## InSeO3F (space group P2_1/m), substitutional H impurity at the O site (H_O) (2-fold site), substituted fraction x = 1/12
PBEsol results
total magnetization of the cell: 1 μ_B
largest atomic spin magnetic moment: 0.167 μ_B

## PbO (space group P2_12_12_1), substitutional In impurity at the Pb site (In_Pb) (site 2 of 2), substituted fraction x = 1/16
r2SCAN+rVV10 results
total magnetization of the cell: 1 μ_B
largest atomic spin magnetic moment: 0.117 μ_B

## Mg2CrCo3S8 (space group R-3m), neutral antisite Cr on the Co sublattice (Cr_Co), 28-atom simulation cell
Hartree-Fock results
remark: not the ground state
total magnetization of the cell: 9 μ_B
largest atomic spin magnetic moment: 3.132 μ_B

## Sc2TaNbO8 (space group Immm), substitutional N impurity at the O site (N_O) (next to 2 Sc and 1 Ta), N doping level: 12.5%
LDA results
total magnetization of the cell: 1 μ_B
largest atomic spin magnetic moment: 0.571 μ_B

## Sc2S2BrI, neutral missing Sc atom (v_Sc) (next to 2 I and 4 S) in a sheet, 36-atom simulation cell
r2SCAN+D3(BJ) results
total magnetization of the cell: 1 μ_B
largest atomic spin magnetic moment: 0.161 μ_B

## FrLiZnPo2 (space group I-4m2), substitutional Bi impurity at the Po site (Bi_Po), substituted fraction x = 1/10
PBEsol results
total magnetization of the cell: 1 μ_B
largest atomic spin magnetic moment: 0.249 μ_B

## orthorhombic CuGeO3, substitutional B impurity at the Ge site (B_Ge), substituted fraction x = 1/8
N12 results
remark: not the ground state
total magnetization of the cell: 7 μ_B
largest atomic spin magnetic moment: 0.536 μ_B

## Ca6GeO8 (space group Fm-3m), neutral Ge interstitial (Ge_i), 30-atom simulation cell
PBEsol results
remark: doubtful
total magnetization of the cell: 0.417 μ_B
largest atomic spin magnetic moment: 0.054 μ_B

## WSTe (space group P-6m2), neutral missing W atom (v_W) (next to 6 S), 24-atom simulation cell
rVV10 results
remark: doubtful: the moment doesn't fit the electron count, so bands are partly filled on this k-mesh
total magnetization of the cell: 1.309 μ_B
largest atomic spin magnetic moment: 0.121 μ_B

## wurtzite CdS (space group P6_3mc), substitutional Ir impurity at the Cd site (Ir_Cd), substituted fraction x = 1/18
SCAN+rVV10 results
total magnetization of the cell: 3 μ_B
largest atomic spin magnetic moment: 1.741 μ_B

## Cd5HgS2Se4 (space group P3), substitutional Sb impurity at the S site (Sb_S) (next to 3 Cd and 1 Hg), Sb doping level: 16.7%
optB86b-vdW results
remark: doubtful: the moment doesn't fit the electron count, so bands are partly filled on this k-mesh
total magnetization of the cell: 0.501 μ_B
largest atomic spin magnetic moment: 0.093 μ_B

## tetragonal Cu2CdGeSe4, substitutional As impurity at the Ge site (As_Ge), substituted fraction x = 1/5
LDA results
remark: doubtful: the moment doesn't fit the electron count, so bands are partly filled on this k-mesh
total magnetization of the cell: 0.625 μ_B
largest atomic spin magnetic moment: 0.039 μ_B